With DFT (PBEsol), we obtain for GaLu₂Te in R3̄m an orientation-averaged ρλ product of 22.22 10⁻¹⁶ Ω m², an ab-plane ρ × λ of 17.34 10⁻¹⁶ Ω m², a (ρλ)_c of 50.82 10⁻¹⁶ Ω m², an isotropic Poisson ratio (VRH) of 0.292, a polycrystalline longitudinal sound velocity of 3.453 km/s and a polycrystalline shear wave velocity of 1.872 km/s.

Calculations on Sr2AuAs in Fm-3m with PET-OMat-S (machine-learned potential) yield a volume per atom of 28.3 A^3/atom.